Calculated properties

formula; symmetry; system; theory; volume [Å3/atom]
BaSrBiI; No. 160; -; r2SCAN+SOC; 44.3
ordered NbAs0.25P0.75; No. 5; under biaxial strain of -1.5% in the (001) plane; HSE12s; 15.6
BaSr2Tl3S3Cl3; No. 8; -; optPBE-vdW; 32.8
MoSi2-type FeAl2; No. 139; -; LDA; 12.2
ordered Sn0.5Si0.5O2; No. 20; -; HSE06; 17.5
Mg2Si3GeO10; No. 2; -; r2SCAN; 10.0
TiRuRh2; P4/mmm; -; OFR2; 13.8
Ba2PtAgN; No. 123; -; HSE06; 25.9
Ta2Nb2Pt; No. 8; -; OFR2; 17.1
ScTaO4; I41md; -; PET-OMAD-S (machine-learned potential); 11.8
Hf2PtAl3; No. 65; -; PET-OMat-S (machine-learned potential); 17.4
GaAl4As4Bi; No. 119; -; GFN1-xTB (tight binding); 24.9
ordered Sc0.5Al0.5N; No. 12; -; PBEsol; 9.8
ordered Cd0.25Hg0.75Se; No. 221; -; PBEsol; 22.7
CsSnFBr2; No. 11; -; LDA; 28.4
Cs2AuCl; No. 63; -; PET-MAD-S 1.6 (machine-learned potential); 41.6